Computed values

Task: estimate the HSE06 (relaxed in HSE06) result for a-In-Ga-Zn-O (In:Ga:Zn = 1:3:6) containing an H_i defect (154-atom supercell, sample 8, E_F at the CBM, referenced to ½H2) (remark: a learned potential made the glass; not checked against measurements; includes a lasting rearrangement of the glass).
Answer: most-stable-site formation energy (charge -1, OH plus two adjacent trapped electrons) 0.20 eV